{"compound": "hexagonal PbGe", "space_group": "P6₃mc, hexagonal", "method": "GGA-PBEsol", "ρ_calc [g/cm³]": 7.434, "mean nearest-neighbour (NN) spacing [angstrom]": 2.724, "unit cell dimension a [angstrom]": 4.443, "unit cell dimension c [angstrom]": 7.313, "shortest Pb–X distance (X any atom) [angstrom]": 2.724}